RuF₅* ⟶ RuF₄* + F* dissociation on the mixed Ru/Si-terminated (110) facet of RuSi (CsCl type) by r2SCAN+rVV10//rev-vdW-DF2 (remark: this method puts whole depositions too far uphill) -> reaction energy E_rxn, non-interacting separate adsorbates -0.25 eV
the reaction AlCl2* → AlCl* + Cl* on Mo(111) by r2SCAN+rVV10//rev-vdW-DF2 (remark: this method puts whole depositions too far uphill) -> reaction energy E_rxn, non-interacting separate adsorbates -0.34 eV
a-Al₂O₃ with a surface OH coverage of 7.2 per nm², reaction O-H* + AlMe3 → O-AlMe2* + CH4 (AlMe3 = trimethylaluminium) at a full inhibitor layer of acetic acid (bound by AcOH + OH* → C2H3O2* + H2O; 5.4 per nm²), less one molecule per cell,, in-plane cell area 1.11 nm² by r2SCAN+rVV10 (remark: not checked against measurements; one patch of a glass that a learned potential made; the reference layer relaxed to a lower form; the slab has a lower form) -> E(adsorbed products) − E(separated reactants) -2.27 eV, reaction energy including product desorption, relative to the separated reactants -2.14 eV
reaction chain-C6* → 2 CCC* on Al/Rh-terminated RhAl(110), chain-C6: a chain of bare carbon atoms by r2SCAN+rVV10//rev-vdW-DF2 (remark: not checked against measurements) -> reaction energy E_rxn, non-interacting separate adsorbates 1.65 eV
elementary step CC(O)CHC(C)O* → CHC(C)O* + CCO* on Rh(211) at an O precoverage of 5.6 nm⁻², slab cell with a surface area of 1.07 nm² by RPBE//rev-vdW-DF2 (remark: not checked against measurements; the layer rearranges into a higher form than its reference, and a lower one may exist; the search may have missed a lower arrangement of the layer) -> reaction energy E_rxn, non-interacting separate adsorbates -0.38 eV
amorphous HfO₂ surface with 6.7 OH groups per nm² after bis(ethylcyclopentadienyl)ruthenium reacts with O-H* to form O-Ru(EtCp)* and release ethylcyclopentadiene, reaction Ru(EtCp)* + H2 → RuH* + EtCpH, in-plane cell area 1.19 nm² by optB88-vdW//r2SCAN+rVV10 (remark: not checked against measurements; one patch of a glass that a learned potential made; other bonds change too) -> reaction energy including product desorption, relative to the separated reactants 2.52 eV
elementary step cyclo[C(C(CH)(CH₂))CCHC(CH₂)CHCH]* + O* -> cyclo[C(C(C)(CH₂))CCHC(CH₂)CHCH]* + OH* on the Ru(10-15) surface by r2SCAN+rVV10//rev-vdW-DF2 (remark: not checked against measurements) -> reaction energy E_rxn, non-interacting separate adsorbates 0.23 eV
a-TiO₂ with a surface OH coverage of 4.1 per nm², reaction O-H* + Ru(EtCp)(NC4H4) → O-Ru(EtCp)* + pyrrole (Ru(EtCp)(NC4H4) = (ethylcyclopentadienyl)(pyrrolyl)ruthenium), in-plane cell area 1.46 nm² by optB88-vdW//r2SCAN+rVV10 (remark: not checked against measurements; one patch of a glass that a learned potential made) -> E(adsorbed products) − E(separated reactants) -1.59 eV, reaction energy including product desorption, relative to the separated reactants -0.55 eV, reaction energy including product desorption, relative to the separated reactants, with the surface annealed -0.76 eV, product desorption energy 1.05 eV